Calculated properties

Formula & Space group & Case & Functional & Remark & Absorption coefficient at 589 nm with spin-orbit coupling [per μm] \\
\hline
Rb$_{2}$Te$_{2}$ & Pbam & gap: HSE06, wavelength: 589, thickness: 500 & r2SCAN with spin-orbit coupling, by independent particles and with the shift to HSE06's gap & rough & 9.40 \\